Simulation summary

Within DFT (r2SCAN), an N vacancy near the interface of Al₀.₂₅Ga₀.₇₅N strained in-plane to the GaN(0001) lattice (6.0 Å into the Al0.25Ga0.75N from interface 1, the Ga face, (0001), of GaN against Al0.25Ga0.75N, at a site bonded to 1 Al + 3 Ga, Fermi level at the VBM of GaN, against N2 molecules) (remark: one site in one model; not checked against measurements) is found to have a defect formation energy E_f for q = +3 of 1.98 eV, a defect formation energy E_f for q = +2 of 2.14 eV, a defect formation energy E_f for q = +1 of 2.13 eV, a defect formation energy E_f for q = 0 of 4.73 eV and a defect formation energy E_f for q = -1 of 7.59 eV. Within rev-vdW-DF2, Ti(HBr)(NH₂)Br₃ adsorbed on TiN(100) exposing both N and Ti atoms (remark: this method missed its lab check; a bond is so stretched that an adsorbate may be little more than its pieces; some starts fell apart, so it may be short-lived) is found to have a formation energy relative to Ti(s), HBr(g), NH₃(g) and H₂(g) of -8.24 eV. Within rev-vdW-DF2, atomic N adsorbed on Si-terminated MnP-type RhSi(011) (axes b < a < c) (remark: this method missed its lab check) is found to have an E_form using NH₃ gas and H₂ gas as references of 1.53 eV. Within rev-vdW-DF2, CH₃CNCH₃ adsorbed on NiSi(111) exposing both Ni and Si atoms (remark: this method missed its lab check) is found to have a formation energy relative to CH₄(g), NH₃(g) and H₂(g) of 1.82 eV. Within RPBE//rev-vdW-DF2, P2 on Si-terminated NbSi₂(101̄2) (remark: the same calculation in rev-vdW-DF2 missed its lab check; the surface itself rearranges) is found to have an E_form using PH₃ gas and H₂ gas as references of -1.95 eV. Within optB88-vdW//rev-vdW-DF2, SiH₃* on Ru(101̄1) (remark: the same calculation in rev-vdW-DF2 missed its lab check; some starts fell apart, so it may be short-lived) is found to have an E_form using SiH₄ gas and H₂ gas as references of -2.40 eV. SiN(C(CH3)(NCH(CH3)2))(CH(CH3)2) adsorbed on Co/Si-terminated CoSi2(110) was studied in optB88-vdW//rev-vdW-DF2 (remark: the same calculation in rev-vdW-DF2 missed its lab check), where its formation energy referenced to gas-phase CH₄, NH₃, SiH₄ and H₂ equals 4.51 eV. N on O's site in amorphous In-Ga-Zn oxide (In:Ga:Zn = 1:1:2) (mean over sites, Fermi level at the conduction band minimum, against ½N2 and ½O2) was studied in DFT (r2SCAN) (remark: a learned potential made the glass; not checked against measurements, and a related check on crystals missed; a single hole may be bound too weakly), where its E^f (q = 0) equals 4.52 eV.